At the r2SCAN+SOC level, a (10-10)-oriented surface of gamma-PtBi2 (5.8 Å film) shows a work function of 4.2 eV.

At the DFT-LDA level, a film with its surfaces parallel to the (100) planes of CoNiSi4 (about 8 Å thick ({110} on the underlying cubic axes), with Pt for the outermost Co) shows a work function of 5.0 eV.

According to DFT-LDA, the (110) surface of Li2GaPTe (P4/mmm) (5.0 Å film) has a work function of 5.2 eV.

At the GGA-PBEsol level, a (100)-oriented surface of MnVO4 (Cmmm) (6.3 Å film) shows a work function of 6.2 eV.